crystal & functional & remark & pressure [GPa] \\
\hline
SiC1.041 glass (mass density 2.469 g cm⁻³) & r²SCAN+rVV10 & a learned potential made the glass & -13 \\